[r2SCAN] La6RhAg5 (space group Cmmm): heat of formation = -0.34 eV per atom
[r2SCAN] Rh5Zn2Sn (space group No. 139): heat of formation = -0.34 eV per atom
[r2SCAN] BaAg2In (space group No. 166): 5p orbital population per Ba atom (occupied states) = 6.0, centroid of the occupied Ba 5p PDOS (E_F = 0) = -14.22 eV, 4d orbital population per Ag atom (occupied states) = 9.8, centroid of the occupied Ag 4d PDOS (E_F = 0) = -5.00 eV, 5s orbital population per In atom (occupied states) = 1.5, centroid of the occupied In 5s PDOS (E_F = 0) = -5.70 eV
[r2SCAN] La2Rh4Ge3P (space group P-4m2): DOS at E_F = 0.45 per eV per atom
[r2SCAN+rVV10] Cs2ZrIBr5 (space group No. 107): band gap pressure coefficient = -102 meV/GPa, calculated derivative of the band gap with respect to ln V = 1.49 eV, calculated slope of the minimum direct gap vs. ln(V/V_0) = 1.62 eV, bulk modulus −V(∂P/∂V) = 14.5 GPa
[r2SCAN] MoAl3 (space group No. 12): lightness in the CIE L*a*b* color space = 77, CIE 1976 a* coordinate = -1, b* coordinate in CIELAB colour space = -1, colour coordinate C* (CIELAB) = 1
[r2SCAN] ZnTa2(P2O7)3 (space group No. 14): C44 = 38.5 GPa, C55 = 45.1 GPa, C66 = 49.2 GPa, C15 = 23.8 GPa, C25 = 8.6 GPa, C35 = 23.7 GPa
[r2SCAN] SrBi6O4(PO4)4 (space group No. 2): electron DOS effective mass = 3.5 m_e, conduction-band effective DOS at 300 K = 1.7e+20 per cm³, energy separation to the next conduction band = 0.34 eV, effective hole mass = 5.2 m_e, m_h* (DOS) = 7.6 m_e, effective DOS N_v (T = 300 K) = 5.2e+20 per cm³
[r2SCAN+rVV10] C16H20N2O2 (space group No. 1): Bader volume averaged over C sites = 8.8 Å^3, Bader volume averaged over H sites = 6.6 Å^3, Bader volume averaged over O sites = 17.9 Å^3, Bader volume averaged over N sites = 10.5 Å^3
[r2SCAN] Ca5GeSi2 (space group No. 140): cell volume per atom = 27.1 Å^3/atom
[r2SCAN] CrZn2Al (space group P4/mmm): Bader volume averaged over Cr sites = 13.3 Å^3, Bader volume averaged over Zn sites = 15.8 Å^3, Bader volume averaged over Al sites = 11.7 Å^3
[r2SCAN] Ti3Au2Ga3 (space group No. 71): DOS at E_F = 0.57 per eV per atom